Simulation summary

SiF4 adsorbed on Ni/Si-terminated NiSi(111) / detailed balance with unit sticking on rev-vdW-DF2 (remark: this method missed its lab check on binding energies) / log10 of the desorption rate constant in s⁻¹ (200 °C) 13.0 / log10 of the desorption rate constant in s⁻¹ (300 °C) 13.2 / log10 of the desorption rate constant in s⁻¹ (400 °C) 13.3
MoO2I2 adsorbed on Si-terminated hexagonal MoSi2(10-11) / detailed balance with unit sticking on RPBE//rev-vdW-DF2 (remark: the same calculation in rev-vdW-DF2 missed its lab check on binding energies) / log10 of the desorption rate constant in s⁻¹ (200 °C) 1.4 / log10 of the desorption rate constant in s⁻¹ (300 °C) 4.4 / log10 of the desorption rate constant in s⁻¹ (400 °C) 6.4
N2 on Rh(211) / detailed balance with unit sticking on r²SCAN+rVV10//rev-vdW-DF2 (remark: the same calculation in rev-vdW-DF2 missed its lab check on binding energies; the slab's lower magnetic state isn't used) / log10 of the desorption rate constant in s⁻¹ (200 °C) 5.6 / log10 of the desorption rate constant in s⁻¹ (300 °C) 7.2 / log10 of the desorption rate constant in s⁻¹ (400 °C) 8.3
SiF2 adsorbed on Ni-terminated δ-Ni2Si(100) (axes b < a < c) / detailed balance with unit sticking on rev-vdW-DF2 (remark: this method missed its lab check on binding energies) / log10 of the desorption rate constant in s⁻¹ (200 °C) -6.3 / log10 of the desorption rate constant in s⁻¹ (300 °C) -2.4 / log10 of the desorption rate constant in s⁻¹ (400 °C) 0.4
AlF on Mo(111) / detailed balance with unit sticking on RPBE//rev-vdW-DF2 (remark: the same calculation in rev-vdW-DF2 missed its lab check on binding energies) / log10 of the desorption rate constant in s⁻¹ (200 °C) -12.0 / log10 of the desorption rate constant in s⁻¹ (300 °C) -7.1 / log10 of the desorption rate constant in s⁻¹ (400 °C) -3.7
SiH4 adsorbed on Si-terminated PtSi(011) (axes b < a < c) / detailed balance with unit sticking on rev-vdW-DF2 (remark: this method missed its lab check on binding energies) / log10 of the desorption rate constant in s⁻¹ (200 °C) 11.7 / log10 of the desorption rate constant in s⁻¹ (300 °C) 12.0 / log10 of the desorption rate constant in s⁻¹ (400 °C) 12.1
TaI5 adsorbed on Si-terminated TaSi2(10-12) / detailed balance with unit sticking on r²SCAN+rVV10//rev-vdW-DF2 (remark: the same calculation in rev-vdW-DF2 missed its lab check on binding energies; some starts fell apart, so it may be short-lived) / log10 of the desorption rate constant in s⁻¹ (200 °C) -11.8 / log10 of the desorption rate constant in s⁻¹ (300 °C) -6.7 / log10 of the desorption rate constant in s⁻¹ (400 °C) -3.1
Al(CH3)ClF on Al-terminated RuAl(100) / detailed balance with unit sticking on r²SCAN+rVV10//rev-vdW-DF2 (remark: the same calculation in rev-vdW-DF2 missed its lab check on binding energies) / log10 of the desorption rate constant in s⁻¹ (200 °C) -8.1 / log10 of the desorption rate constant in s⁻¹ (300 °C) -3.5 / log10 of the desorption rate constant in s⁻¹ (400 °C) -0.4
adsorbed PH3 on Co/Si-terminated CoSi2(110) / detailed balance with unit sticking on optB88-vdW//rev-vdW-DF2 (remark: the same calculation in rev-vdW-DF2 missed its lab check on binding energies) / log10 of the desorption rate constant in s⁻¹ (200 °C) 2.1 / log10 of the desorption rate constant in s⁻¹ (300 °C) 4.5 / log10 of the desorption rate constant in s⁻¹ (400 °C) 6.1
Al(CH3CH(CH2)CH3)Cl2 adsorbed on Al-terminated Al3Ti(110) / detailed balance with unit sticking on rev-vdW-DF2 (remark: this method missed its lab check on binding energies) / log10 of the desorption rate constant in s⁻¹ (200 °C) -1.9 / log10 of the desorption rate constant in s⁻¹ (300 °C) 1.5 / log10 of the desorption rate constant in s⁻¹ (400 °C) 3.9
WOBr adsorbed on W(110) / detailed balance with unit sticking on optB88-vdW//rev-vdW-DF2 (remark: the same calculation in rev-vdW-DF2 missed its lab check on binding energies) / log10 of the desorption rate constant in s⁻¹ (200 °C) -51.0 / log10 of the desorption rate constant in s⁻¹ (300 °C) -38.9 / log10 of the desorption rate constant in s⁻¹ (400 °C) -30.4
RuOF on Ru(0001) / detailed balance with unit sticking on r²SCAN+rVV10//rev-vdW-DF2 (remark: the same calculation in rev-vdW-DF2 missed its lab check on binding energies; may be bound too weakly, as this method favours another spin) / log10 of the desorption rate constant in s⁻¹ (200 °C) -37.9 / log10 of the desorption rate constant in s⁻¹ (300 °C) -28.3 / log10 of the desorption rate constant in s⁻¹ (400 °C) -21.5
surface-bound Al(CH3CH(CH3)O)(CH3)2 on the (110) facet of gamma-phase TiAl terminated by aluminum atoms / detailed balance with unit sticking on rev-vdW-DF2 (remark: this method missed its lab check on binding energies) / log10 of the desorption rate constant in s⁻¹ (200 °C) 0.0 / log10 of the desorption rate constant in s⁻¹ (300 °C) 3.4 / log10 of the desorption rate constant in s⁻¹ (400 °C) 5.7
CH3C(CH2)OH on Cu(111) / detailed balance with unit sticking on r²SCAN+rVV10//rev-vdW-DF2 (remark: the same calculation in rev-vdW-DF2 missed its lab check on binding energies) / log10 of the desorption rate constant in s⁻¹ (200 °C) 8.0 / log10 of the desorption rate constant in s⁻¹ (300 °C) 9.4 / log10 of the desorption rate constant in s⁻¹ (400 °C) 10.3
C2H2 adsorbed on Si-terminated NbSi2(10-12) / detailed balance with unit sticking on rev-vdW-DF2 (remark: this method missed its lab check on binding energies) / log10 of the desorption rate constant in s⁻¹ (200 °C) -10.6 / log10 of the desorption rate constant in s⁻¹ (300 °C) -5.8 / log10 of the desorption rate constant in s⁻¹ (400 °C) -2.4
SiFI3 adsorbed on Ru/Si-terminated CsCl-type RuSi(110) / detailed balance with unit sticking on optB88-vdW//rev-vdW-DF2 (remark: the same calculation in rev-vdW-DF2 missed its lab check on binding energies; some starts fell apart, so it may be short-lived) / log10 of the desorption rate constant in s⁻¹ (200 °C) 5.9 / log10 of the desorption rate constant in s⁻¹ (300 °C) 7.8 / log10 of the desorption rate constant in s⁻¹ (400 °C) 9.1
SiF4 on Ir(111) / detailed balance with unit sticking on rev-vdW-DF2 (remark: this method missed its lab check on binding energies) / log10 of the desorption rate constant in s⁻¹ (200 °C) 13.0 / log10 of the desorption rate constant in s⁻¹ (300 °C) 13.2 / log10 of the desorption rate constant in s⁻¹ (400 °C) 13.3
atomic F adsorbed on Mo/N-terminated β-Mo2N(001) / detailed balance with unit sticking on RPBE//rev-vdW-DF2 (remark: the same calculation in rev-vdW-DF2 missed its lab check on binding energies) / log10 of the desorption rate constant in s⁻¹ (200 °C) -37.1 / log10 of the desorption rate constant in s⁻¹ (300 °C) -28.1 / log10 of the desorption rate constant in s⁻¹ (400 °C) -21.8
adsorbed Al(C2H5)2(acac) on the mixed Al/Co-terminated CoAl(110) surface, acac: acetylacetonate / detailed balance with unit sticking on optB88-vdW//rev-vdW-DF2 (remark: the same calculation in rev-vdW-DF2 missed its lab check on binding energies; the program warned about an electronic state) / log10 of the desorption rate constant in s⁻¹ (200 °C) 0.6 / log10 of the desorption rate constant in s⁻¹ (300 °C) 4.2 / log10 of the desorption rate constant in s⁻¹ (400 °C) 6.7
RhCl(CO)2 on Si-terminated MnP-type RhSi(011), axes b < a < c / detailed balance with unit sticking on RPBE//rev-vdW-DF2 (remark: the same calculation in rev-vdW-DF2 missed its lab check on binding energies) / log10 of the desorption rate constant in s⁻¹ (200 °C) -2.3 / log10 of the desorption rate constant in s⁻¹ (300 °C) 1.3 / log10 of the desorption rate constant in s⁻¹ (400 °C) 3.7
CH2CNH adsorbed on Si-terminated NiSi2(111) / detailed balance with unit sticking on rev-vdW-DF2 (remark: this method missed its lab check on binding energies) / log10 of the desorption rate constant in s⁻¹ (200 °C) -2.1 / log10 of the desorption rate constant in s⁻¹ (300 °C) 1.5 / log10 of the desorption rate constant in s⁻¹ (400 °C) 4.0
SiHF3 adsorbed on Si-terminated IrSi(011) (axes b < a < c) / detailed balance with unit sticking on optB88-vdW//rev-vdW-DF2 (remark: the same calculation in rev-vdW-DF2 missed its lab check on binding energies) / log10 of the desorption rate constant in s⁻¹ (200 °C) 12.3 / log10 of the desorption rate constant in s⁻¹ (300 °C) 12.7 / log10 of the desorption rate constant in s⁻¹ (400 °C) 12.9
cyclo-CH2CH2CH2CH2CH2/HfN(100) (Hf/N termination) / detailed balance with unit sticking on optB88-vdW//rev-vdW-DF2 (remark: the same calculation in rev-vdW-DF2 missed its lab check on binding energies; the program warned about an electronic state) / log10 of the desorption rate constant in s⁻¹ (200 °C) 9.8 / log10 of the desorption rate constant in s⁻¹ (300 °C) 10.8 / log10 of the desorption rate constant in s⁻¹ (400 °C) 11.4
AlCl2I adsorbed on Al-terminated θ-CuAl2(001) / detailed balance with unit sticking on optB88-vdW//rev-vdW-DF2 (remark: the same calculation in rev-vdW-DF2 missed its lab check on binding energies) / log10 of the desorption rate constant in s⁻¹ (200 °C) -4.5 / log10 of the desorption rate constant in s⁻¹ (300 °C) -0.8 / log10 of the desorption rate constant in s⁻¹ (400 °C) 1.7